Calculated properties

r2SCAN+rVV10 run on La2SnSe (space group I41/amd, No. 141) finished: net spin moment = 0.0 μ_B/atom
r2SCAN+rVV10 run on R-3 CaSnF6(01-12) on P63/mmc K3Bi(0001) finished: work per unit area to separate the interface into two free surfaces = 0.379 J m⁻², shortest interatomic distance across the interface = 2.61 Å, interface dipole potential = 1.73 eV